Calculated properties

At the r2SCAN+rVV10 level, monoclinic UZnRbTe3 (P21/m) shows a convex hull distance ΔE_hull of 36 meV per atom, a cohesion energy of 3.64 eV/atom, a theoretical density of 5.85 g/cc and a formation energy with SOC of -0.948 eV/atom.
According to r2SCAN+rVV10, La4GeAs2Te (P2/m) has a mean Bader effective charge QB of La of 1.61 e, a mean Bader effective charge QB of Ge of -1.74 e, a mean Bader effective charge QB of As of -1.69 e and a mean Bader effective charge QB of Te of -1.31 e.
According to r²SCAN, monoclinic Ga2SrO4 (P21/c) has a mh* (10° from a*) of 16 mₑ, a hole effective mass along [010] of 19 mₑ and a m* of holes at 10° from the c-axis of 32 mₑ.
At the r²SCAN level, cubic Ir4ScY (F-43m) shows a density of states at the Fermi energy of 0.59 per eV per atom.
At the r²SCAN level, SrCaAg4In2 (R-3m) shows a compression modulus of 36 GPa.
At the r2SCAN+rVV10 level, monoclinic DySmTl2S4 (P2/m) shows a 6s-projected electron count per Tl site in the occupied bands of 1.9, a centroid of the occupied Tl 6s PDOS (E_VBM = 0) of -4.57 eV, a 6p-projected electron count per Tl site in the occupied bands of 0.9, a 5d-projected electron count per Sm site in the occupied bands of 1.8, a 5d-projected electron count per Dy site in the occupied bands of 1.8 and a 3p-projected electron count per S site in the occupied bands of 4.7.
At the r²SCAN level, hexagonal TaLiO2 (P63/mmc) shows a bulk-to-shear modulus ratio of 1.48, a vl of 5.89 km/s, a shear wave velocity of 3.51 km/s, an average sound speed v_avg of 3.88 km/s, a θD of 546 K and a κ_min of 1.6 W/(m·K).
According to r²SCAN, monoclinic GaPO4 (Cc) has an electron effective mass along a direction 16° from [101] of 0.48 mₑ, an electron effective mass along a direction 12° from [10−1] of 0.52 mₑ and an effective electron mass in the b direction of 0.54 mₑ.
According to r2SCAN shifted to the HSE06 gap, AgB3O5 (Pna21) has a refractive index extrapolated to infinite wavelength of 1.70, a high-frequency dielectric constant ε∞ of 2.88, a refractive index at a wavelength of 589 nm of 1.72, a long-wavelength refractive-index anisotropy of 0.048, a birefringence at a wavelength of 589 nm of 0.050 and an Abbe number of 60.
At the r2SCAN+rVV10 level, monoclinic Al2Se2S (C2/m) shows a shear modulus of elasticity of 19.3 GPa, a Young's modulus of elasticity of 48.5 GPa, a Poisson ratio of 0.25, a theoretical density of 3.57 g/cc, a hydrostatic bulk modulus of 27.6 GPa and an elastic anisotropy (universal index) of 4.8.
According to r2SCAN+rVV10, trigonal ScCsGe2Br8 (P-3) has an E(VB) − E(VB−1) of 0.10 eV.
According to r2SCAN shifted to the HSE06 gap, orthorhombic HfPd3Rb2S6 (Fmmm) has a refractive index n along [100] at λ = 589 nm of 2.90, a refractive index along the b axis at 589 nm of 2.58 and a nc(589 nm) of 2.83.
According to r²SCAN, orthorhombic GaIr2LaCa (Imm2) has a Ca 3d PDOS at EF (states/eV/Ca atom) of 0.17, a La 5d PDOS at EF (states/eV/La atom) of 0.65, a La 4f PDOS at EF (states/eV/La atom) of 0.085, an Ir 5d PDOS at EF (states/eV/Ir atom) of 0.44, a Ga 4s PDOS at EF (states/eV/Ga atom) of 0.051 and a Ga 4p PDOS at EF (states/eV/Ga atom) of 0.54.
According to r²SCAN, cubic Hf4GaS8 (F-43m) has an absorptive part of the interband relative permittivity at 0.5 eV of 30, an absorptive part of the interband relative permittivity at 0.75 eV of 18, an absorptive part of the interband relative permittivity at 1 eV of 6.9, an absorptive part of the interband relative permittivity at 1.25 eV of 4.5, an absorptive part of the interband relative permittivity at 1.5 eV of 1.7 and an absorptive part of the interband relative permittivity at 2 eV of 1.4.
At the r²SCAN level, orthorhombic BeTl2F4 (Pnma) shows a bulk-to-shear modulus ratio of 3.54, a vl of 2.51 km/s, a shear wave velocity of 1.14 km/s, an average sound speed v_avg of 1.28 km/s, a θD of 150 K and a κ_min of 0.41 W/(m·K).
According to r2SCAN+U, cubic CoLi6Br8 (Fm-3m) has a first-neighbor distance r(Co–Br) of 2.62 Å and a first-neighbor distance r(Li–Br) of 2.73 Å.